monoclinic Al₇P₃Sb₄ (C2)
functional: PET-OMat-S (machine-learned potential)
volume per atom: 25.7 A^3/atom

orthorhombic Si₂GeO₆ (C222)
functional: PBEsol
volume per atom: 14.6 A^3/atom